{"formula": "HfO2 (Pca2₁) doped with Ce at 12.5% of the cation sublattice", "case": "σ = 0, Hf28Ce4O64 SQS (one configuration), monodomain, direction 1 = longest axis, direction 3 = +P defined from the fluorite structure", "xc": "HSE06", "remark": "not checked against measurements", "e33 [C/m²]": -1.43, "e31 [C/m²]": -1.85, "e32 [C/m²]": -1.40, "e15 [C/m²]": -0.28, "e24 [C/m²]": 0.54}
{"formula": "3-atom W nanocluster on the clean (10-10) face of wurtzite-type ZnO", "case": "most stable isomer lying flat on the surface", "xc": "r2SCAN+rVV10", "shortest W-W bond length in the cluster [Å]": 2.34, "minimum distance to surface O atoms [Å]": 1.94, "sum of the Bader charges of the cluster atoms [e]": 0.99, "Hirshfeld-partitioned net spin moment on the supported cluster [μ_B]": 1.7, "E_adh (vs. isolated cluster at its as-adsorbed geometry, positive if bound) [eV]": 6.57}